compound	space group	system	functional	remark	top zone-centre optical mode [cm-1]
LiLuTe2	R-3m	-	PET-OMAD-S+D3(BJ) (machine-learned potential)	without LO-TO splitting	242
GePPt5	P4/mmm	-	GAM	without LO-TO splitting	368
IrMoTaTi	F-43m	-	HSE06 hybrid DFT	without LO-TO splitting	257
YAlCO	P63mc	-	SevenNet-l3i5 (machine-learned potential)	without LO-TO splitting	668
As2B5PSb2	Imm2	-	PET-OMAD-S (machine-learned potential)	without LO-TO splitting	696
In2MgSrZn2	P-3m1	-	GGA-PBEsol	without LO-TO splitting	182
AlLaO4Sr	I4mm	-	GGA-PBEsol	without LO-TO splitting	668
SbPOCl8	Pnma	at 1.5 GPa	r2SCAN+D3(BJ)	without LO-TO splitting	1149